Calculated properties

Within RPBE//rev-vdW-DF2, CC(O)CC(CF2)O_ads → CCCC(CF2)O_ads + O_ads on aluminum-terminated theta-phase CuAl2(001) (remark: the surface itself rearranges; only an estimate, as no saddle converged) is found to have a transition-state energy relative to the adsorbed reactant of 0.57 eV.